Calculated properties

compound, case, theory, remark, result
amorphous SiO2 with 4.1 OH per nm², "reaction O-SiPh(OMe)2* + H2O → O-SiPh(OH)(OMe)* + MeOH (co-reactant's ligand exchange; following O-H* + SiPh(OMe)3 → O-SiPh(OMe)2* + MeOH; the grafted Si is bonded to one O of the surface), 1.45 nm² cell", rev-vdW-DF2//r2SCAN+rVV10, r2SCAN+rVV10 missed its lab check on barriers; a higher saddle may lie on the way; one patch of a glass that a learned potential made, activation barrier (from the adsorbed state) 1.18 eV; transition-state energy (relative to the separated reactants) 0.61 eV; reverse barrier (from the adsorbed products) 0.67 eV
"Si(100)-(2×1), with one H on each dimer atom", "etch step H2O2(g) → H2O (near the surface, with no covalent bond to it) + O (on its neighbour Si and a further Si), with the surface's Si-Si parted (the first reaction of H2O2 near the Si-Si back bond of (*Si)2(*SiH)SiH), 1.18 nm² cell", rev-vdW-DF2//r2SCAN+rVV10, r2SCAN+rVV10 missed its lab check on barriers; another bond may react more easily, activation barrier (from the adsorbed state) 0.57 eV; transition-state energy (relative to the separated reactants) 0.30 eV; reverse barrier 4.97 eV; overall barrier (largest rise from any state to a later one) 0.57 eV